| Compound | Space group | Case | Functional | Energy of adsorption of CO from the Heyd–Scuseria–Ernzerhof (HSE06) functional [eV] |
|---|---|---|---|---|
| monoclinic I9OsRe2 (010) | P21/m, no. 11 | slab: large | the study of adsorption in HSE06 (starting from r²SCAN+rVV10's structures) | -0.49 |
| RbK2In3O6 | P-3m1 | (10-14) surface | the study of adsorption in HSE06 (starting from r²SCAN's structures) | -0.84 |
| orthorhombic CuS2SbSeSr (110) | Pmn21, no. 31 | slab: large | the study of adsorption in HSE06 (starting from r²SCAN+rVV10's structures) | -0.55 |
| tetragonal CuGaS4Zn2 (101) | I-42m, no. 121 | slab: large | the study of adsorption in HSE06 (starting from r²SCAN's structures) | -0.63 |
| monoclinic CuGaMgSe3 (010) | Cc, no. 9 | slab: large | the study of adsorption in HSE06 (starting from r²SCAN's structures) | -0.47 |
| tetragonal AlCuS4Zn2 (110) | I-42m, no. 121 | slab: large | the study of adsorption in HSE06 (starting from r²SCAN's structures) | -0.59 |
| tetragonal CuGeLiS4Zn (100) | I-4, no. 82 | slab: large | the study of adsorption in HSE06 (starting from r²SCAN's structures) | -0.70 |
| Ba2CaIn2O6 | I4/mmm | (001) surface, slab: large | the study of adsorption in HSE06 (starting from r²SCAN's structures) | -0.50 |
| tetragonal BeCdTe4Zn2 (102) | I-42m, no. 121 | slab: large | the study of adsorption in HSE06 (starting from r²SCAN+rVV10's structures) | -0.63 |
| monoclinic AgHfInS4 (001) | P2/m, no. 10 | - | the study of adsorption in HSE06 (starting from r²SCAN+rVV10's structures) | -0.65 |
| monoclinic BeCuGaSe3 (100) | P21, no. 4 | slab: large | the study of adsorption in HSE06 (starting from r²SCAN+rVV10's structures) | -0.54 |
| orthorhombic FI13Nb6 (010) | Cmc21, no. 36 | slab: large | the study of adsorption in HSE06 (starting from r²SCAN+rVV10's structures) | -0.65 |